r2SCAN gives the Cs3 H1 O8 Se2(101) surface (P21/m) (terminated by 2 O (out of SeO2), with Cs, Se (out of SeO2) and O beneath) a surface energy of 0.2 J m-2.
r2SCAN gives the (100) surface of YPtAl (Pnma) (ending in Y over Al) a surface energy of 1.5 J m-2.
r2SCAN+rVV10 gives the C7H3NO4Pb(011) surface (P21/c) (terminated by H (out of C2O2H3), with H (out of ONH), C, half a layer of C, PbO, ON (out of ONH), Pb, C2O2H2 (out of C2O2H3) and OH beneath) a surface energy of 0.3 J m-2.
r2SCAN gives the (20-1) facet of iridium ditelluride (IrTe2) (C2/m) (Te-terminated, with Te and Ir beneath) a surface energy of 0.5 J m-2.
r2SCAN predicts that the Cu2 O5 Pt1(100) surface (C2/c) (O-terminated, with Cu beneath) has a surface energy of 0.8 J m-2.
r2SCAN gives the Ag2 Cr2 Ge1 S6(010) surface (C2/m) (terminated by half a layer of GeS2, with AgCr beneath) a surface energy of 0.6 J m-2.
r2SCAN gives the O6 Re2 Sc1(001) surface (P21/c) (O-terminated, with O and Re beneath) a surface energy of 1.8 J m-2.
r2SCAN+U predicts that the Ga2 O6 V1 Zn1(110) surface (C2/c) (O-terminated, with O and V beneath) has a surface energy of 0.7 J m-2.
r2SCAN+rVV10 gives the ordered In0.875Al0.125As(100) surface (F-43m) (terminated by half a layer of In, with 4 As beneath) a surface energy of 0.9 J m-2.
r2SCAN gives the (10-11) surface of BaZn2V2O8 (P-3) (ending in O over Zn) a surface energy of 0.4 J m-2.
r2SCAN gives the B2 nickel monoaluminide(100) surface (Pm-3m) (terminated by half a layer of Ni, with Al beneath) a surface energy of 2.6 J m-2.
r2SCAN gives the Fe4 Si2 Zr1(010) surface (Pnnm) (terminated by half a layer of Zr, with Fe beneath) a surface energy of 2.3 J m-2.
r2SCAN gives the Eu1 Ge2 Ru2(103) surface (I4/mmm) (Ru-terminated, with Ge beneath) a surface energy of 1.4 J m-2.
r2SCAN gives the calcite-type scandium borate(10-14) surface (O-terminated, with ScBO beneath) a surface energy of 1.0 J m-2.
r2SCAN predicts that the (101) surface of Ti2Pd2InBi (I-42d) (ending in half a plane of Pd over TiBi, Pd and TiIn) has a surface energy of 1.4 J m-2.
r2SCAN predicts that the (11-20) surface of Sr2YSbO6 (R-3) (ending in O over O and O) has a surface energy of 1.3 J m-2.
r2SCAN+rVV10 predicts that the Au1 Te3 Y4(201) surface (Cmmm) (Y-terminated, with Y2AuTe3 beneath) has a surface energy of 0.7 J m-2.
r2SCAN predicts that the C1 Mg2 Y4(010) surface (Cmmm) (Mg-terminated, with Y beneath) has a surface energy of 0.8 J m-2.
r2SCAN gives the B3 beryllium selenide(110) surface (BeSe-terminated, with BeSe beneath) a surface energy of 0.6 J m-2.
r2SCAN gives the C1 O3 Ti3(001) surface (P21/m) (TiO2-terminated, with Ti2C beneath) a surface energy of 0.8 J m-2.
r2SCAN+rVV10 predicts that the (201) surface of orthorhombic Sb2Se3 (Pnma) (ending in Se over Sb) has a surface energy of 0.3 J m-2.
r2SCAN gives the antifluorite beryllium carbide(110) surface (Be2C-terminated, with Be2C beneath) a surface energy of 2.3 J m-2.
r2SCAN predicts that the F2 In1(111) surface (C2/c) (F-terminated, with F and F beneath) has a surface energy of 0.4 J m-2.
r2SCAN gives the (110) surface of Ruddlesden-Popper Sr2TiO4 (I4/mmm) (ending in half a plane of O over Sr2TiO2) a surface energy of 1.0 J m-2.